CaMo6S8 (R-3): calculated and measured properties

Lattice constant a: calculated: DFT-PBEsol 9.051 Å; DFT (r2SCAN) 9.245 Å | measured: 9.19 Å (rhombohedral, hexagonal axes)
Band gap: calculated: DFT-PBEsol 0.00 eV; DFT (LDA) 0.00 eV; GFN1-xTB (tight binding) 0.00 eV; DFT-PBE 0.00 eV; revPBE 0.00 eV; r²SCAN+rVV10 0.00 eV; hybrid DFT (HSE06) 0.00 eV; rev-vdW-DF2 0.00 eV; revTPSS 0.00 eV; DFT (r2SCAN) 0.00 eV; MS2 0.00 eV | measured: 0 eV (Chevrel phase, a metal, no gap)
Superconducting temperature: calculated: r²SCAN, by Allen and Dynes formula 24 K; isotropic Eliashberg theory in r²SCAN 23.7 K; DFT (r2SCAN) 24 K; r²SCAN, by McMillan's formula 21 K; anisotropic Eliashberg theory in r²SCAN 23.6 K; isotropic Eliashberg theory in PBEsol 10.4 K; anisotropic Eliashberg theory in PBEsol 10.5 K | measured: 8 K (Chevrel phase)
Lattice constant c: calculated: DFT-PBEsol 11.29 Å; DFT (r2SCAN) 11.37 Å | measured: 11.29 Å (rhombohedral, hexagonal axes)